Calculated properties

Mn2OsSi (Pmmm), +2.4% biaxial strain in the (100) plane by MACE-MPA-0 (machine-learned potential) -> strain energy per atom 13.15 meV per atom, ⟨σ∥⟩ (tension positive) 7.177 GPa
SiO2 (P6322), +1.6% uniaxial strain along [0001] by DFT-PBEsol -> strain energy per atom 2.713 meV per atom, uniaxial stress (tension positive) 3.453 GPa
orthorhombic Bi2SiO5 (Cmc21, no. 36), -1.5% isotropic strain within the (100) plane by DFT-r2SCAN -> strain energy per atom 3.203 meV per atom, ⟨σ∥⟩ (tension positive) -2.499 GPa
Ta2GaC MAX phase (P63/mmc, no. 194), uniaxial strain ∥ [1-100]: +2.4%, transverse dimensions constant by MACE-MPA-0 (machine-learned potential) -> strain energy per atom 8.467 meV per atom, uniaxial stress (tension positive) 7.692 GPa